Simulation summary

[r²SCAN+rVV10] In6SnBr8 (R-3, no. 148), (10-10) surface plane: specific surface energy = 0.19 J m-2